HISS predicts that F on O's site next to a vacancy of O in monoclinic HfO2 (space group P21/c) (on the O site with 3 Hf neighbours at a mean 2.08 Å and the O site with 3 Hf neighbours at a mean 2.08 Å, net spin 0 μB at charge +3 and 1 μB at charge +2) (remark: the pair isn't bound at some charges; such barriers missed their lab check, and real ones can be far lower) has a Marcus activation energy for electron capture by the defect in charge state +3 of 0.21 eV.